Computed values

hybrid DFT (HSE06) predicts that a neutral N vacancy (site 1 of 3) in scandium indium aluminum nitride (Sc<sub>3</sub>In<sub>2</sub>Al<sub>3</sub>N<sub>8</sub>) (P2/m) (32-atom supercell, referenced to the pure elements) (remark: doubtful: it includes the strain energy of another functional's geometry) has a defect formation energy of 4.7 eV. DFT (r2SCAN) gives a neutral S antisite on the Se site in Pb₄SSeTe₂ (No. 6) (32-atom supercell, referenced to the pure elements) a defect formation energy of 0.1 eV. SCAN+rVV10 predicts that a neutral Zn antisite on the Sb site in cesium thallium zinc antimonide (CsTlZn<sub>2</sub>Sb<sub>2</sub>) (P-3m1) (24-atom supercell, referenced to the pure elements) (remark: doubtful: it includes the strain energy of another functional's geometry) has a defect formation energy of 1.9 eV. DFT (LDA) gives a neutral Sn vacancy in a sheet of zirconium titanium tin sulfide (ZrTiSnS<sub>6</sub>) (36-atom supercell, referenced to the pure elements) (remark: doubtful: it includes the strain energy of another functional's geometry) a defect formation energy of 2.6 eV. DFT (PBEsol) predicts that a neutral Zn antisite on the Al site in Ca-Zn-Al compound CaZnAl (C2/m) (36-atom supercell, referenced to the pure elements) has a defect formation energy of 0.1 eV. PET-OMat-S (machine-learned potential) gives neutral H in an interstitial position in calcium hafnium niobium nitride (Ca<sub>4</sub>HfNb<sub>3</sub>N<sub>8</sub>) (R-3m) (32-atom supercell, referenced to the pure elements) a defect formation energy of 1.2 eV. DFT (r2SCAN) gives a neutral O vacancy (site 3 of 3) in FLaO<sub>4</sub>Te (C2/m) (28-atom supercell, referenced to the pure elements) a defect formation energy of 1.2 eV. hybrid DFT (HSE06) gives a neutral Ti vacancy (site 2 of 3) in Ti4CoCu3 (I4mm) (32-atom cell, from the pure elements) (remark: doubtful: it includes the strain energy of another functional's geometry) a defect formation energy of 2.5 eV.